DFT results

| formula | case | method | remark | core-level F 1s binding-energy shift (relative to F bonded to N in gaseous NF3, after adding the adsorbate-free surface's work function) [eV] |
|---|---|---|---|---|
| pristine NiAl(110) | F atom (bonded to 2 Al of the surface; one of 2 alike) of reacted NF3 (split into N (on Al and Ni) and 3 × F (on Al)), coverage 1.08 per nm² | RPBE ΔSCF on r2SCAN+rVV10 geometries | not checked against measurements; other products may be lower | -4.94 |